[r2SCAN, from the Fermi surface] Ag6BiO8 (Fm-3m): average unscreened plasma frequency = 2.18 eV